First-principles data

Ti4VGe3 in I4/mcm, (101) surface, 11.1 Å film by SevenNet-0 (machine-learned potential) -> surface energy γ 1.70 J/m2
KAuCl₄ (potassium tetrachloroaurate) in P2₁/c, monoclinic, (001) face, t_film = 6.0 Å by GGA-PBEsol -> surface energy γ 0.08 J/m2
MnAg3S4 in I-42m, (100) surface, 14.0 Å film by HSE06 (remark: doubtful: it includes the strain energy of another functional's geometry) -> surface energy γ 0.27 J/m2
NiAuSn₂ (010) in Pmmn, orthorhombic, t_film = 9.0 Å by HSE03 (remark: doubtful: it includes the strain energy of another functional's geometry) -> surface energy γ 0.69 J/m2
Sr₆N₂OF₃ (010) in C2/m, monoclinic, t_film = 5.6 Å by SevenNet-0 (machine-learned potential) -> surface energy γ 0.82 J/m2
SrHfIr₂Al (100) in I-4m2, tetragonal, t_film = 4.2 Å by HSE06 (remark: doubtful: it includes the strain energy of another functional's geometry) -> surface energy γ 1.35 J/m2
AlB₅N₆ (100) in C2, monoclinic, t_film = 11.9 Å by HSE06 -> surface energy γ 2.31 J/m2
La₂S₃ (lanthanum sulfide) in C2/m, monoclinic, (010) face, t_film = 18.9 Å by r²SCAN -> surface energy γ 0.44 J/m2
In₄P₃As (11-20) in P3m1, trigonal, t_film = 6.3 Å by HISS (remark: doubtful: it includes the strain energy of another functional's geometry) -> surface energy γ 0.70 J/m2
Ra₂CaSeO₆ (110) in Fm-3m, cubic, t_film = 8.8 Å by r²SCAN -> surface energy γ 1.25 J/m2
SrMg2Rh in Cmcm, (001) surface, 12.0 Å film by r²SCAN -> surface energy γ 0.76 J/m2
CaY₄Rh₅ (110) in P4/mmm, tetragonal, t_film = 7.2 Å by r²SCAN -> surface energy γ 1.41 J/m2
CaRu₄Sn₆ (001) in I-42m, tetragonal, t_film = 14.7 Å by r2SCAN+SOC -> surface energy γ 1.47 J/m2
Pd₇Cu₄Ga (10-10) in P-3m1, trigonal, t_film = 3.7 Å by r2SCAN+rVV10 -> surface energy γ 2.00 J/m2
LaSb₂ (lanthanum diantimonide) in P2₁/c, monoclinic, (010) face, t_film = 10.9 Å by HISS (remark: doubtful: it includes the strain energy of another functional's geometry) -> surface energy γ 0.73 J/m2
V₈Au (100) in I4/mmm, tetragonal, t_film = 17.7 Å by MACE-MPA-0 (machine-learned potential) -> surface energy γ 2.58 J/m2